First-principles data

4-layer MoSe₂ nanosheet in an AbA-BcB-CaC-BcB arrangement, sites labeled bottom to top, uppercase for anions and lowercase for cations | optB86b-vdW (remark: not checked against measurements) | cell parameter a (kept at the isolated-layer value): 3.291 Å | interlayer binding energy per van der Waals gap: 24.98 meV Å⁻² | electrostatic potential step Δφ across the slab (vacuum above minus below): -52.5 mV | out-of-plane 2D polarisation (positive upwards): -0.465 pC/m
aqueous [VO2F2]⁻, tetrahedral, singlet | ωB97M-V/SMD//B3LYP-D4 with 12 explicit outer waters | intrinsic atomic orbital charge summed over the explicit outer waters: -0.25 e
rearranged model of F-containing a-HfO₂ with O replaced at an areal density of 2.5 nm⁻² by 2 F per O, 1.20 nm² supercell | r2SCAN+rVV10 (remark: a rebuilt layer, which a real surface needn't reach; one patch of a glass that a learned potential made; the slab may be too thin) | highest occupied energy level in the top half of the slab with respect to vacuum: -8.88 eV | conduction band edge of the slab's upper half on the absolute (vacuum) scale: -3.62 eV
otherwise H-terminated Ge(001)-(2×1), reaction NH3(g) → NH2* + H* (dissociative adsorption) at the two atoms of one dimer (bare Ge and bare Ge), 2.56 nm² supercell | HSE06-D3(BJ)//r2SCAN+rVV10 with a ωB97M-V cluster correction (remark: not checked against measurements) | adsorption energy prior to reaction, negative for binding: -1.17 eV | product energy referenced to the separated reactants: -1.20 eV
HfZrO4 [Pc], Si on Hf's site, polar orthorhombic phase, Hf and Zr in alternate (001) planes, charge +1, spin 1/2, about C1 symmetry | PBEsol on HSE06 geometries | summed spin population Σρ(Hf): -0.01 electrons | summed spin population Σρ(O): 1.02 electrons | summed spin population Σρ(Si): 0.00 electrons | summed spin population Σρ(Zr): -0.01 electrons
amorphous phase of InGaZnO₄ (3 K/ps quench), O atom (bonded to 1 Ga and 2 Zn; 3.34 Å from the defect) at interstitial H (charge +1; as a hydroxyl; nearest metals Zn at 2.4 Å, Zn at 2.4 Å, In at 2.6 Å, Zn at 2.7 Å and In at 2.9 Å) | LAK on r2SCAN geometries (remark: such values missed their lab check; a learned potential made the glass) | C_Q (e²qQ/h) of ¹⁷O: 4.68 MHz
loss of SiH₃ from Zn(SiH₃)₂ to give Zn(SiH₃) in the gas phase | r2SCAN-D4//ωB97X-D3(BJ) (remark: not checked against measurements) | bond dissociation energy at 0 K: 2.69 eV
Zr5AlSn3 [P63/mcm], r2SCAN structure | LAK | Sharvin conductance per unit area through the (0001) plane: 0.491 ×10¹⁵ S/m² | Sharvin conductance per unit area through the (101̄0) plane: 0.239 ×10¹⁵ S/m² | Sharvin conductance per unit area through the (112̄0) plane: 0.242 ×10¹⁵ S/m² | Sharvin conductance per unit area through the (101̄1) plane: 0.425 ×10¹⁵ S/m²